First-principles data

TiS3 in P2_1/m, no. 11, Rh_S defect (site 2 of 3), substituted fraction x = 1/24; HSE06+D3(BJ) (remark: doubtful: it includes the strain energy of another functional's geometry); ΔE_sub 1.7 eV
antifluorite Mg2Si, In_Mg defect, substituted fraction x = 1/16; optB88-vdW (remark: doubtful: it includes the strain energy of another functional's geometry); ΔE_sub 1.0 eV
Y3BiO6 in R-3, La substituting for Y, 1 in 12; DFT (PBEsol) (remark: doubtful: the cell isn't fully relaxed); ΔE_sub 0.4 eV
Cd4MgS2Se3 in Cm, no. 8, Zn_Cd defect (site 2 of 4), substituted fraction x = 1/12; PET-OMAD-S (machine-learned potential); ΔE_sub -0.1 eV
tetragonal SrTiO3 in I4/mcm, Au substituting for Ti, 1 in 8; r2SCAN+D3(BJ)-ATM; ΔE_sub 11.6 eV
NiVLaP2 in I-4m2, no. 119, Ca_La defect, substituted fraction x = 1/5; hybrid DFT (HSE06); ΔE_sub 1.0 eV
MgCN2 in P6_3/mmc, no. 194, Sb_Mg defect, substituted fraction x = 1/18; hybrid DFT (HSE06) (remark: doubtful: it includes the strain energy of another functional's geometry); ΔE_sub 6.6 eV
Rh3W in P6_3/mmc, no. 194, Cd_Rh defect, substituted fraction x = 1/18; hybrid DFT (HSE06); ΔE_sub 1.7 eV
Ag2HgGeSTe3 in Cm, Br substituting for S, 1 in 4; r2SCAN+SOC (remark: doubtful: it includes the strain energy of another functional's geometry); ΔE_sub 0.2 eV
Ni2PtZr2 in P4/mbm, no. 127, Au_Pt defect, substituted fraction x = 1/6; hybrid DFT (HSE06); ΔE_sub 0.9 eV
Ta2WMoN4 in P3m1, O substituting for N (next to 6 Ta), 1 in 16; DFT (PBEsol); ΔE_sub -0.9 eV
stannite SnCdCu2S4, Mo_Sn defect, substituted fraction x = 1/5; DFT (LDA) (remark: doubtful: it includes the strain energy of another functional's geometry); ΔE_sub 0.7 eV
AmSb in R-3m, Cd substituting for Sb, 1 in 14; DFT (PBEsol) (remark: doubtful); ΔE_sub 2.0 eV
beta-GaSe, Nb_Ga defect, substituted fraction x = 1/16; MACE-MPA-0+D3(BJ) (machine-learned potential); ΔE_sub 1.8 eV
In5NAs3Sb in R3m, no. 160, Se_Sb defect, substituted fraction x = 1/4; DFT (r2SCAN); ΔE_sub -1.2 eV
Zr4BN2 in P21/m, P substituting for N, 1 in 8; hybrid DFT (HSE06); ΔE_sub 2.0 eV